compound, symmetry, case, functional, result
B₂O₇SiSr₂, P-42₁m, -, SevenNet-0 (machine-learned potential), min. optical phonon freq. at Γ (imag. as negative) 91.48 cm-1
NiAs-type TeTi, -, -, DFT (PBEsol), density of states within about 0.2 eV of the Fermi energy 0.639 states/eV per atom; mean magnitude of the group velocity on the Fermi surface 2.131 10⁵ m/s
Ba₃MoS₆, C2/m, -, DFT (PBEsol), 589 nm reflectivity 28.23 %; n at 589 nm 1.687; extinction coefficient at 589 nm 1.477; n at 193 nm 1.722; extinction coefficient at 193 nm 1.646
F₄H₂K₃Lu, C2/m, -, r²SCAN+rVV10, mean atomic volume 18.4 A^3/atom
B₄ReU, Cmmm, -, hybrid DFT (HSE06), computed energy gap 0.00 eV
Cu₃O₁₂Si₄Sr, Im-3, -, DFT (r2SCAN), D_calc 5.654 g/cm³; average nearest-neighbour interatomic distance 1.876 angstrom; lattice constant a 6.995 angstrom; average Si-site bond length (6 nearest neighbors) 1.817 angstrom
Au₄HfScSi₂, Amm2, under biaxial strain of -0.8% in the (001) plane, SevenNet-l3i5 (machine-learned potential), mean atomic volume 17.7 A^3/atom
C31H19N3, Cc, -, rVV10, reciprocal of the direction-averaged inverse hole effective mass 3.814 m0